MgPbBr4 (No. 10) by HISS → electron effective mass m* 0.57 mₑ